Computed values

We ran ωB97M-V/C-PCM//B3LYP-D4 on the wet-etch step in which aqueous OH⁻ breaks the Ga-P bond of the GaP cluster model Ga(OH)2(H2O)-PH2 (4 further explicit waters, etchant at 1 mol/L, an alternative to the lowest path found, hydrolysis) (remark: this method missed its lab check; the metal has fewer neighbors than in many solids, so may react far more easily than its film; the metal may hold too few waters; ωB97M-V's barriers on metals are below measured ones) and found that its Gibbs free energy of activation ΔG‡ at 25 °C for the greatest climb from the reactants or any previously reached minimum is 112.3 kJ/mol. We ran ωB97M(2) with measured sublimation enthalpies on the reaction MoO2F2(g) + 1/2 chd(g) → Mo(s) + 1/3 C6H6(g) + CO2(g) + 2 HF(g) (chd: 1,3-cyclohexadiene) (remark: the same calculation in ωB97M-V missed its lab check) and found that its enthalpy of reaction at 298 K is 0.33 eV. When an O atom (bonded to 3 In and 1 Ga; 3.19 Å from the defect) at an O vacancy (charge 0; the missing O was bonded to 1 In, 1 Ga and 1 Zn; nearest metals Zn at 1.6 Å, Ga at 1.8 Å, In at 2.5 Å, Zn at 2.6 Å and In at 3.1 Å) in InGaZnO4 in a low-density amorphous state at 5.24 g/cm³ is calculated with r2SCAN meta-GGA (remark: not checked against measurements; a learned potential made the glass; with the core hole its sign may differ), the O 1s binding energy shift without final-state effects, relative to the O average in the defect-free film is 0.51 eV and the defect-induced initial-state shift in the O 1s binding energy of the same atom is 0.16 eV. When N on O's site in a stack of amorphous SiO2 between TiN(001) electrodes with 1.7 more O per nm² (site coordinated to 2 Si and 1 Ti, 1.9 Å from the electrode's surface plane at interface 1, 8.6×10¹³ cm⁻²) is calculated with r2SCAN meta-GGA (remark: one site in one model), the Bader charge transfer from defect to electrode, in electrons gained by the electrode is -0.44, the shortest bond distance from the N atom, to a neighboring Si is 1.64 Å and the charge state of the N atom by Bader charge partitioning is -2.20 e. We ran RPBE on r2SCAN+rVV10 geometries on one yttrium atom on a free-standing, defect-free hexagonal BN monolayer (remark: not checked against measurements) and found that its out-of-plane migration barrier through the layer from the landing site is 5.42 eV. We ran transition-state theory on r2SCAN+rVV10 on the reaction Si-O + H2O → Si-OH + H-O of one molecule with one Si-O bond in a-SiO2 (normal density, bond-switching model) (one site chosen for a low-lying TS, d(Si–O) = 1.63 Å, ∠Si–O–Si = 130°, 4 O on the attacked Si, 2 Si on the leaving O) (remark: not checked against measurements; the glass is a bond-switching model; no tunnelling or back reaction) and found that its log10 prefactor (s⁻¹, incl. ZPE term, 900 °C) is 13.3. We ran r2SCAN on HSE06 geometries on an interstitial C atom in sapphire (Al2O3) (charge +3, spin 1/2, about C1 symmetry, nucleus: O with 1 C at 1.37 Å and 3 Al at 1.95 to 2.24 Å, 1.37 Å from the atom with the most spin) (remark: a lower, rearranged state exists; in a test radical the isotropic part was over 25% off the all-electron value) and found that its ¹⁷O hyperfine coupling (A_xx + A_yy + A_zz)/3 is -32.4 MHz and its ¹⁷O anisotropic hfi parameter (A∥ − a)/2 is -14.5 MHz. When the gas-phase reaction Sn(OMe)4 + NH3 → Sn(NH2)(OMe)3 + MeOH is calculated with CCSD(T)//PBE0-D3(BJ) (remark: not checked against measurements; the saddle lies below the separated products; the reactants first form a complex; the barrier from the reactants' complex may be much higher), the apparent enthalpy barrier of the single step at 298 K, relative to infinitely separated reactants is 3.1 kJ/mol. We ran ωB97M-V//ωB97X-D3(BJ) on the gas-phase dissociation La(OH)2⁺ → La(OH)⁺ + OH (remark: not checked against measurements) and found that its D(0 K) is 5.60 eV. When CoBr2 (P-3m1) is calculated with rev-vdW-DF2 (remark: open d shells are described poorly without a U), the minimum Br-Co distance is 2.575 Å. When the splitting of surface-bound SiH2SiH2 into 2 surface-bound SiH2 fragments on silicon-terminated Mo3Si(110) is calculated with rev-vdW-DF2 (remark: a lower path, on which other bonds change too, may exist), the Si–Si separation in the transition state of the bond undergoing scission is 3.57 Å, the magnitude of the TS imaginary frequency with the slab atoms held fixed is 121 cm⁻¹, the total net Bader charge of the adsorbed species in the TS geometry is -0.41 e and the ZPVE correction to the forward barrier height is 0.00 eV. When interstitial H at the intrinsic stacking fault on (111) in ZnTe (F-43m) (charge +1) is calculated with r2SCAN meta-GGA, the QTAIM charge of H at the energetically most favorable site in the fault is -0.24 e, the d_min(H–X) at the minimum-energy site in the fault, X = any neighbouring atom is 1.684 Å, the Bader charge of H far from the fault is -0.24 e and the nearest-neighbor distance of H far from the fault is 1.685 Å. When Si2Cl6 on the Si-terminated C49-TiSi2(021) surface (a < c < b) is calculated with r2SCAN+rVV10//rev-vdW-DF2 (remark: the same calculation in rev-vdW-DF2 missed its lab check on binding energies), the adsorption free energy in the harmonic approximation at 200 °C and 10 Pa is 0.83 eV, the adsorption free energy in the harmonic approximation at 300 °C and 10 Pa is 1.09 eV and the adsorption free energy in the harmonic approximation at 400 °C and 10 Pa is 1.34 eV. We ran r2SCAN + T-matrix and Boltzmann transport on Fe on Al's site in zinc-blende AlAs (F-43m) (charge -1, 4 unpaired electrons, no free-carrier scattering, 1e20 defects/cm³) (remark: this method missed its lab check on dopants that give free carriers; the defect's scattering is probably a little low; leaves out scattering by the defect's spin or reorientation) and found that its lattice thermal conductivity reduction at 300 K is 53 % and its increase in thermal resistivity at 300 K is 11 m K/kW. We ran LAK on r2SCAN geometries on a Ga atom (bonded to 5 O and 1 H; to 5 O without the defect; 2.08 Å from the defect) at an O vacancy holding two H (charge 0; as two H on metals; the missing O was bonded to 3 Ga; nearest metals Ga at 1.7 Å, Ga at 1.9 Å, Ga at 2.1 Å, Ga at 2.9 Å and Ga at 3.2 Å) in Ga2O3 (amorphous) (remark: such values missed their lab check; a learned potential made the glass) and found that its ⁷¹Ga quadrupole coupling constant (C_Q) is -10.2 MHz. We ran ωB97X-D3(BJ) on gaseous SnHBr (name: bromohydridotin) and found that its harmonic wave number ν̃ of vibration 1 of 3 in order of increasing energy is 258 cm⁻¹, its harmonic wave number ν̃ of vibration 2 of 3 in order of increasing energy is 603 cm⁻¹ and its harmonic wave number ν̃ of vibration 3 of 3 in order of increasing energy is 1772 cm⁻¹.